We ran DD-r2SCANH with spin-orbit coupling on PbHf2O6 (space group P42/mnm, No. 136) and found that its smallest vertical gap relative to the band gap E_g, both from DD-r2SCANH is 0.00 eV.
When Li2Mg5S6 (space group P42/nmc, No. 137) is calculated with DD-r2SCANH, the smallest vertical gap relative to the band gap E_g, both from DD-r2SCANH is 0.00 eV.